SiHOCH(CH2N(CH3)2)(CH3)_ad → SiOCH(CH2N(CH3)2)(CH3)_ad + H_ad on NiSi2(111) (Si termination) by RPBE//rev-vdW-DF2 => forward barrier Ea,fwd, referenced to the adsorbed reactant 0.28 eV
the reaction CH3C(C)CCH2* → CH3C(C)CCH* + H* on Ru(0001) by rev-vdW-DF2 (remark: this method missed its lab check) => forward barrier Ea,fwd, referenced to the adsorbed reactant 0.38 eV
the reaction SiH2I* → SiHI* + H* on Co/Si-terminated CoSi(100) by rev-vdW-DF2 (remark: this method missed its lab check; the top lies below the separated reactants or products) => forward barrier Ea,fwd, referenced to the adsorbed reactant 0.24 eV
elementary step cyclo[CCCHCHCHCH]* → cyclo[CCCCHCHCH]* + H* on the Ir(211) surface by optB88-vdW//rev-vdW-DF2 (remark: the same calculation in rev-vdW-DF2 missed its lab check) => forward barrier Ea,fwd, referenced to the adsorbed reactant 1.09 eV
dissociation of adsorbed Mo(NH2)(CO) into adsorbed Mo(NH)(CO) and H on Mo/N-terminated β-Mo2N(001) by optB88-vdW//rev-vdW-DF2 (remark: the same calculation in rev-vdW-DF2 missed its lab check) => forward barrier Ea,fwd, referenced to the adsorbed reactant 1.37 eV
CH2CCHCCH2(a) → CH2CCH(a) + CH2C(a), Al3Sc(111), Al/Sc termination by optB88-vdW//rev-vdW-DF2 (remark: the same calculation in rev-vdW-DF2 missed its lab check) => forward barrier Ea,fwd, referenced to the adsorbed reactant 1.05 eV
the reaction CH2NH* → CH2* + NH* on Ni(111) by rev-vdW-DF2 (remark: this method missed its lab check) => forward barrier Ea,fwd, referenced to the adsorbed reactant 0.79 eV, transition-state energy relative to the gas-phase reactant -0.56 eV
H-transfer step from adsorbed CH2CH to the Rh(211) surface, CH2CH* → C2H2* + H* by RPBE//rev-vdW-DF2 => forward barrier Ea,fwd, referenced to the adsorbed reactant 0.71 eV
reaction Ru(tmm)* → Ru(CH2C(CH)CH2)* + H* on Ru/Si-terminated CsCl-type RuSi(110), tmm: trimethylenemethane by r2SCAN+rVV10//rev-vdW-DF2 (remark: the same calculation in rev-vdW-DF2 missed its lab check) => forward barrier Ea,fwd, referenced to the adsorbed reactant 1.11 eV
CH3NC* → CH2NC* + H* on Al/Rh-terminated RhAl(110) by RPBE//rev-vdW-DF2 (remark: the barrier may be too low, as DFT didn't follow the whole path) => forward barrier Ea,fwd, referenced to the adsorbed reactant 1.67 eV
SiF2I_ads → SiF2_ads + I_ads on silicon-terminated NbSi2(10-12) by r2SCAN+rVV10//rev-vdW-DF2 (remark: the same calculation in rev-vdW-DF2 missed its lab check) => forward barrier Ea,fwd, referenced to the adsorbed reactant 0.12 eV
CHOH* → COH* + H* on C49 TiSi2(021) (Si-terminated, a < c < b setting) by RPBE//rev-vdW-DF2 => forward barrier Ea,fwd, referenced to the adsorbed reactant 0.86 eV
H-transfer step from adsorbed COH to the Mo(110) surface, COH* → CO* + H* by RPBE//rev-vdW-DF2 => forward barrier Ea,fwd, referenced to the adsorbed reactant 0.98 eV
reaction Ta(N(CH3)2)4N* → Ta(N(CH3)2)4* + N* on N-terminated ε-TaN(10-11) by optB88-vdW//rev-vdW-DF2 (remark: the same calculation in rev-vdW-DF2 missed its lab check; the saddle has no imaginary mode on a rigid slab; the barrier may be too low, as DFT didn't follow the whole path) => forward barrier Ea,fwd, referenced to the adsorbed reactant 1.37 eV
AlBrI_ads → AlBr_ads + I_ads on aluminum-terminated Al3Ti(110) by r2SCAN+rVV10//rev-vdW-DF2 (remark: the same calculation in rev-vdW-DF2 missed its lab check; the top lies below the separated reactants or products) => forward barrier Ea,fwd, referenced to the adsorbed reactant 0.24 eV
reaction H2* → 2 H* on Si-terminated tetragonal MoSi2(112) precovered with 16.9 F per nm², simulation cell of 1.24 nm² in the surface plane by rev-vdW-DF2 (remark: this method missed its lab check on clean surfaces' barriers; the surface itself rearranges; the barrier may be too high, as the path starts above the reactants' lowest state; the layer rearranges into a higher form than its reference, and a lower one may exist; may include a further rebuilding of the surface; the saddle is mainly another motion than the bond's breaking) => forward barrier Ea,fwd, referenced to the adsorbed reactant 1.28 eV, activation barrier for the back reaction starting from separately adsorbed products 1.24 eV